## P6/mmm BaAg5(0001) on P63/mmc Ti2AlC(0001)
r2SCAN+rVV10 results
work of separation: 3.13 J/m²
shortest distance across: 2.84 Å
contact potential: -0.717 eV

## P63/mmc CuScO2(10-10) on P4/nmm BaHCl(101)
r2SCAN+rVV10 results
work of separation: 0.642 J/m²
shortest distance across: 2.06 Å
interface dipole: 0.0103 eV

## Cu2ZnSiTe4(001)/Sb2Se3(100) stack
r2SCAN+rVV10 results
work of separation: 0.309 J/m²
shortest distance across: 2.39 Å
interface dipole: 0.335 eV

## NbB2(10-11)/cubic CsPbBr3(100) stack
r2SCAN+rVV10 results
remark: this method failed a lab check: work of separation
work of separation: 0.714 J/m²

## VH2(111)/Mg(0001) stack
r2SCAN+rVV10 results
work of separation: 1.45 J/m²
shortest distance across: 1.95 Å
contact potential: 0.613 eV

## P42/mnm TiO2(110) on Fmmm Cs2P3(111)
r2SCAN+rVV10 results
work of separation: 0.525 J/m²
shortest distance across: 2.97 Å
interface dipole: 2.57 eV

## BaZrO3(110)/tetragonal ZrO2(100) stack, lattice match 2
r2SCAN+rVV10 results
work of separation: 1.96 J/m²
shortest distance across: 2.01 Å
interface dipole: -0.0577 eV

## PrScO3(100)/Si(100) stack, lattice match 2
r2SCAN+rVV10 results
work of separation: 1.60 J/m²
shortest distance across: 1.70 Å
interface dipole: -1.82 eV